Simulation summary

r2SCAN + T-matrix and Boltzmann transport gives a Zn substitutional on Si in 4H-SiC in P6_3mc (4H polytype, hexagonal (h) Si site, charge -2, no free-carrier scattering, 1e20 defects/cm³) (remark: this method missed its lab check on dopants that give free carriers; the defect's scattering is probably a little low) an average rate of phonon scattering by defects at 2 THz from bond-stiffness changes alone of 0.038 ns⁻¹, an average rate of phonon scattering by defects at 3 THz from bond-stiffness changes alone of 0.20 ns⁻¹, an average rate of phonon scattering by defects at 4 THz from bond-stiffness changes alone of 0.72 ns⁻¹, an average rate of phonon scattering by defects at 6 THz from bond-stiffness changes alone of 9.6 ns⁻¹, an average rate of phonon scattering by defects at 8 THz from bond-stiffness changes alone of 110 ns⁻¹ and an average rate of phonon scattering by defects at 12 THz from bond-stiffness changes alone of 76 ns⁻¹.